{"formula": "amorphous SiO2 surface with 4.1 OH nm⁻²", "case": "etch step (*O)3Si(OH) + HF(g) → (*O)3SiF + H2O(g) (HF replacing OH, with a neighbouring group of the surface as the proton's relay), at a site where one Si atom starts bonded to O at 1.59, O at 1.61, O at 1.64, O at 1.65 Å, 1.45 nm² cell", "xc": "transition-state theory on r2SCAN+rVV10", "remark": "this method missed its lab check on barriers; one patch of a glass that a learned potential made; one site of one small amorphous model; the surface is metastable, as it has a lower form", "base-10 logarithm of the forward rate per unoccupied site in s⁻¹, from the gas at 1 Torr, 250 °C": 2.7, "base-10 logarithm of the forward rate per unoccupied site in s⁻¹, from the gas at 1 Torr, 600 °C": 2.4, "log10 of the kinetic constant in s⁻¹ for the adsorbed molecule passing over the barrier at 25 °C": 0.7, "log10 of the kinetic constant in s⁻¹ for the adsorbed molecule passing over the barrier at 250 °C": 5.3, "log10 of the kinetic constant in s⁻¹ for the adsorbed molecule passing over the barrier at 600 °C": 7.7}